## Ge<sub>3</sub>C (P-4m2), +1% [100] uniaxial strain
PBE results
density of states within about 0.2 eV of the Fermi level: 0.116 states/eV per atom
energy relative to the unstrained cell: 0.522 meV/atom
uniaxial stress, positive in tension: 1.226 GPa

## Sn<sub>3</sub>SiO<sub>8</sub> (C2/m), biaxially strained by +0.5% in the (001) plane
LAK results
calculated smallest direct gap: 2.409 eV

## Pb<sub>2</sub>ZrTiO<sub>6</sub> (I4mm), biaxially strained by +2% in the (100) plane
HSEsol results
calculated band gap: 3.13 eV

## hexagonal close-packed Ag
WC results
density of states within about 0.2 eV of the Fermi level: 0.290 states/eV per atom
mean Fermi velocity: 12.88 10⁵ m/s